Task: estimate the PBEsol result for orthorhombic SrAg₂ (space group Imma, no. 74) (r²SCAN geometry, a < b < c setting).
Answer: specific Sharvin conductance, (111) plane 0.433 ×10¹⁵ S/m²